Cs3Ho3PuS8 [R-3m, #166]; r2SCAN+rVV10; site moments without 4f moments (Pu) 4.00 μB
Er3FeGe3 [Cmcm]; DFT-r2SCAN; site moments without 4f moments (Fe) 2.69 μB
CsCl-type TmIr; DFT-r2SCAN; site moments without 4f moments (Ir) 0.08 μB
PrCo2Ga [P2/m, #10]; DFT-r2SCAN; site moments without 4f moments (Pr) -0.13 μB
TbPuPBr2 [P3m1, #156]; r2SCAN+rVV10; site moments without 4f moments (Pu) 4.92 μB; site moments without 4f moments (P) -0.06 μB
Pr2Co15Al2 [R-3m]; DFT-r2SCAN; site moments without 4f moments (Pr) -0.21 μB; site moments without 4f moments (Al) -0.07 μB
Sm2Cr2Fe15 [R-3m, #166]; DFT-r2SCAN; site moments without 4f moments (Sm) -0.34 μB; site moments without 4f moments (Cr) -0.48 μB
Th2Zn17-type Pr2Fe17 [R-3m, #166]; DFT-r2SCAN; site moments without 4f moments (Pr) -0.35 μB
Na2Sm2PaS6 [C2/m, #12]; r2SCAN+rVV10; site moments without 4f moments (Pa) 0.89 μB
A-site-ordered perovskite PrCu3Mn4O12; r2SCAN+U; site moments without 4f moments (Cu) -0.65 μB; site moments without 4f moments (Mn) 2.90 μB; site moments without 4f moments (O) -0.10 μB
Er5CoSb2 [Pnma, #62]; r2SCAN+rVV10; site moments without 4f moments (Co) 0.48 μB
Sm8CrTe13Cl [Cmc21, #36]; r2SCAN+rVV10; site moments without 4f moments (Cr) 3.11 μB